Calculated properties

compound  system  theory  remark  distance from the attacked La to the leaving O [Å]  distance from the attacked La to the molecule's O [Å]  distance from the molecule's O to the transferred H [Å]  distance from the leaving O to the transferred H [Å]
a-La2O3  reaction La-O + CH3OH → La-OCH3 + H-O of one molecule with one La-O bond, at one 2.41 Å bond picked as typical, with the attacked La bonded to 6 O, and the leaving O to 4 La at angles of 95°, 98° and 110° to the bond, in the product  r²SCAN+rVV10  a learned potential made the glass; other bonds change too; the molecule falls apart with no barrier; the attacked bond doesn't fully break; the search may have missed a lower form  2.65  2.65  1.54  1.01